{"compound": "monoclinic K5AuI2Br2", "space_group": "Cm", "method": "WC", "remark": "doubtful: it includes the strain energy of another functional's geometry", "ΔH_mix relative to K5AuI4 (C2/m) and K5AuBr4 (C2/m) [meV atom⁻¹]": 3.544}